GeSi3 [Cmcm] by DFT (PBE) → unit-cell edge length a 7.843 angstrom, b lattice parameter 11.07 angstrom, length of lattice vector c 3.918 angstrom, density ρ 3.062 g/cc, mean NN distance 2.390 angstrom, d_min (non-H atoms only) 2.380 angstrom
B2NP [P3m1] by DFT-LDA → unit-cell edge length a 2.858 angstrom, length of lattice vector c 4.828 angstrom, density ρ 3.237 g/cc, mean NN distance 1.679 angstrom, mean nearest-neighbour (NN) distance of phosphorus for a coordination number of 4 1.867 angstrom